First-principles data

[LDA] Al₄PtCoIr₂ (Cmmm) (remark: doubtful: it includes the strain energy of another functional's geometry): formation energy = -0.84 eV/atom
[r2SCAN] In₂AsPO₈ (C2) (remark: doubtful: it includes the strain energy of another functional's geometry): formation energy = -1.79 eV/atom
[SevenNet-l3i5 (machine-learned potential)] WReS4 (P-6m2) (remark: doubtful: it includes the strain energy of another functional's geometry): formation energy = -0.56 eV/atom
[PET-OMat-S (machine-learned potential)] Al2SbBi (Pm), Pm order with 56% unlike pairs: formation energy = -0.02 eV/atom
[PBEsol] Al₈Cu₂Ni₅Co (Cmmm): formation energy = -0.56 eV/atom
[PW91] ordered PdGe₀.₅Si₀.₅ (Pmn2₁): formation energy = -0.44 eV/atom
[PBE] beta-molybdenum disilicide: formation energy = -0.47 eV/atom; vs lab value: MoSi2 (I4/mmm): formation enthalpy = -132 kJ/mol, or -0.456 eV/atom
[PBE] TiSiC2 (P3m1) (remark: doubtful: it includes the strain energy of another functional's geometry): formation energy = -0.16 eV/atom
[MACE-MPA-0 (machine-learned potential)] PbCrSTe (R3m) (remark: not the ground state; doubtful: it relaxed to a cell whose proportions differ from the given one's by over 8%): formation energy = -0.31 eV/atom
[MACE-MPA-0 (machine-learned potential)] GeSe₂O₆ (P2₁/c): formation energy = -1.21 eV/atom
[PBEsol] TaRuSr₂O₆ (P4/mmm): formation energy = -2.56 eV/atom
[PBEsol] half-Heusler NiTbSb: formation energy = -0.91 eV/atom
[r2SCAN] Zr₂BiNaO₆ (Amm2) (remark: doubtful: it includes the strain energy of another functional's geometry): formation energy = -2.84 eV/atom
[r²SCAN+D3(BJ)] ordered ZnSn₀.₅Si₀.₅O₃ (R3): formation energy = -2.05 eV/atom
[rVV10] ordered WS₁.₅Se₀.₅ (P3m1): formation energy = -0.78 eV/atom
[r2SCAN] cubic SRO: formation energy = -2.06 eV/atom
[PBE] AgInSn (Imm2) (remark: doubtful: it includes the strain energy of another functional's geometry): formation energy = 0.07 eV/atom
[PET-OMat-S (machine-learned potential)] Ni3Pb2S2 (R-3m): formation energy = -0.33 eV/atom
[PBE] PbSiC₂ (P3m1): formation energy = 0.84 eV/atom
[r2SCAN] ordered K₀.₅Li₀.₅TaO₃ (R3) (remark: doubtful: it includes the strain energy of another functional's geometry): formation energy = -2.87 eV/atom
[PET-OMat-S (machine-learned potential)] VHfSi₂ (Cmmm): formation energy = -0.30 eV/atom
[PET-MAD-S 1.6 (machine-learned potential)] ordered Ga₀.₈Al₀.₂P (R3m): formation energy = -0.57 eV/atom
[SevenNet-0 (machine-learned potential)] Au₄Zr₃ (R3̄): formation energy = -0.53 eV/atom
[PBE] GeZr2O6 (C222) (remark: doubtful): formation energy = -2.68 eV/atom